compound	functional	remark	result
hexagonal BN(0001)/RuP2(010)	r2SCAN+rVV10	-	interfacial work of separation 0.337 J m-2; shortest interatomic distance across the interface 3.28 Å; interface dipole -0.387 eV
P63/mmc Mg(10-10) on P-3m1 Mg3Nb6O11(0001)	r2SCAN+rVV10 with HSE06 band edges	this method failed a lab check: a barrier's change between two metals on one substrate	Schottky barrier height for electrons 0.268 eV; Schottky barrier height for holes 0.914 eV
hexagonal C(0001)/Co2MnSn(111)	r2SCAN+rVV10	-	interfacial work of separation 1.13 J m-2; shortest interatomic distance across the interface 2.21 Å; contact potential difference (CPD) 0.0169 eV
Im-3m Nb(110) on Fd-3m C(100), fit 3	r2SCAN+rVV10	this method failed a lab check: work of separation	interfacial work of separation 4.85 J m-2
BeSe(110)/WSe2(0001)	r2SCAN+rVV10	-	interfacial work of separation 0.232 J m-2; shortest interatomic distance across the interface 3.52 Å; interface dipole -0.0377 eV
trigonal Si3N4(10-10)/Bi2GeO5(100) heterojunction	r2SCAN+rVV10 with HSE06 band edges	-	valence band offset (film relative to the substrate) 1.02 eV; conduction band offset (film relative to the substrate) 3.63 eV
junction between β-Al0.25In0.25Ga1.5O3 and β-Ga1.5Al0.5O3 (substrate: β-Ga1.5Al0.5O3(010))	a dielectric-dependent hybrid with spin–orbit coupling	this method failed a lab check: barrier for holes	valence band offset (first layer relative to the second layer) 0.00279 eV
Fm-3m ZrC(100) on Fm-3m Li2O(111)	r2SCAN+rVV10	this method failed a lab check: work of separation	interfacial work of separation 0.601 J m-2
SnS2(0001)/ZnO(0001)A heterojunction	r2SCAN+rVV10 with HSE06 band edges	-	valence band offset (film relative to the substrate) 0.707 eV; conduction band offset (film relative to the substrate) 0.468 eV
TaBO4(100)/InGaP2(100) [zincblende (110)]	r2SCAN+rVV10	-	interfacial work of separation 1.41 J m-2; shortest interatomic distance across the interface 2.12 Å; interface dipole 0.234 eV
HfH2(101)/Cu(100), lattice match 3	r2SCAN+rVV10	-	interfacial work of separation 2.66 J m-2; shortest interatomic distance across the interface 1.72 Å; contact potential difference (CPD) -0.889 eV
NbC(100)/ML HfSe2 junction	r2SCAN+rVV10	-	work of separation without relaxation 0.838 J m-2; vertical distance between the monolayer and the surface 2.88 Å; contact work function 3.73 eV; vacuum level shift on adding the 2D layer 1.10 eV
Au(110)/cubic CuI(110)	r2SCAN+rVV10	this method failed a lab check: work of separation	interfacial work of separation 0.985 J m-2
P63/mmc PtSn(10-11) on R3c Ag3AsS3(11-20)	r2SCAN+rVV10	this method failed a lab check: work of separation	interfacial work of separation 1.44 J m-2
P-3m1 La2O3(0001) on Fm-3m Li2Te(111)	r2SCAN+rVV10	-	interfacial work of separation 0.730 J m-2; shortest interatomic distance across the interface 1.87 Å; interface dipole -0.168 eV
2D heterostructure MgI2/BiITe	r2SCAN+rVV10 with HSE06 band edges	this method failed a lab check: barrier for holes	valence band offset (bottom layer relative to the top layer) 1.01 eV
ScAs(100)/BaSiO3(001)	r2SCAN+rVV10	-	shortest interatomic distance across the interface 2.16 Å; interface dipole 2.71 eV
Sn(110) contact to NaScO2(10-14), lattice match 2	r2SCAN+rVV10 with HSE06 band edges	this method failed a lab check: a barrier's change between two metals on one substrate	Schottky barrier height for electrons 2.83 eV; Schottky barrier height for holes 2.96 eV
P63/mmc InSe(0001) on P-3m1 La2O3(0001), fit 3	r2SCAN+rVV10 with HSE06 band edges	-	valence band offset (film relative to the substrate) 0.752 eV; conduction band offset (film relative to the substrate) -3.40 eV
Bi2Te2S(0001)/KSmS2(0001) heterojunction	r2SCAN+rVV10 with HSE06 band edges	4f levels left out	valence band offset (film relative to the substrate) -1.17 eV; conduction band offset (film relative to the substrate) -4.02 eV
Fm-3m Ag(111) on R-3m MgAl2Se4(0001)	r2SCAN+rVV10 with HSE06 band edges	this method failed a lab check: a barrier's change between two metals on one substrate	Schottky barrier height for electrons 0.245 eV; Schottky barrier height for holes 1.71 eV
2D heterostructure CdPSe3/WSeTe	r2SCAN+rVV10 with HSE06 band edges	this method failed a lab check: barrier for holes	valence band offset (bottom layer relative to the top layer) 1.57 eV
Sb2Se3(101)/CeO2(110) heterojunction	r2SCAN+rVV10 with HSE06 band edges	-	valence band offset (film relative to the substrate) 0.580 eV; conduction band offset (film relative to the substrate) -1.56 eV
NbGe2(10-11)/ferroelectric orthorhombic ZrO2(100)	r2SCAN+rVV10	-	shortest interatomic distance across the interface 2.03 Å; interface dipole -0.238 eV